Formula	System	Functional	Remark	Site-averaged absolute value of C_Q for ⁶⁷Zn (all Zn sites) [MHz]	⟨abs(C_Q)⟩ of ⁶⁷Zn over the 5 sites with 3 Zn–O bonds each [MHz]	⟨abs(C_Q)⟩ of ⁶⁷Zn over the 17 sites with 4 Zn–O bonds each [MHz]
amorphous InGaZnO4 with a low mass density of 4.75 g cm⁻³	24 Zn atoms, non-defective cell, melt-quench realization 8	HSE06 on r2SCAN geometries	such values missed their lab check; a learned potential made the glass	33.1	51.5	28.3